DFT results

Calculations on Mg on Hf's site next to Sc on Hf's site in monoclinic HfO2 (P21/c) (charge 0, spin 1/2, about C1 symmetry, nucleus: Hf with 7 O at 2.03 to 2.30 Å, 2.3 Å from the atom with the most spin) with r2SCAN on HSE06 geometries yield an atomic spin population (Voronoi partitioning) of -0.001 electrons.
With hybrid DFT (HSE06), we obtain for a F-for-C substitution paired with a Ga-for-Si substitution in 4H-SiC (P63mc, No. 186) (4H polytype, charge +1, spin 1/2, on the hexagonal site of Si and the quasi-cubic site of C, about C1 symmetry, nucleus: F with 2 Si at 1.87 to 1.88 Å, part of the defect, 2.57 Å from the atom with the most spin) (remark: this charge is never the stable one) an atomic spin population (Voronoi partitioning) of 0.120 electrons, a s-projected spin magnetization within the atom's PAW sphere of 0.016 electrons and a p-projected spin magnetization within the atom's PAW sphere of 0.020 electrons.